Simulation summary

aminated m-HfO2(001) surface with bridging NH2 and bridging OH coverages of 3.8 and 3.8 nm⁻², respectively, As atom (bonded to 3 H, and to Hf of the surface) of intact adsorbed AsH3, at a coverage of 0.95/nm² by r²SCAN ΔSCF on r²SCAN+rVV10 geometries (remark: its lab check passed, but had no case like this; the surface is metastable, as it has a lower form; its calibration, in a metal, may not carry over) -> As 3d5/2 binding energy (referenced to the vacuum level of the adsorbate-free surface, calibrated to one measured line) 47.85 eV
bare Cu(111), As atom (bonded to 2 H and C, and to Cu of the surface) of intact adsorbed AsH2(tBu), coverage 1.14 per nm² by r²SCAN ΔSCF on r²SCAN+rVV10 geometries (remark: its lab check passed, but had no case like this; its calibration, in a metal, may not carry over) -> As 3d5/2 core-level binding energy relative to EF (calibrated against one experimental peak) 42.45 eV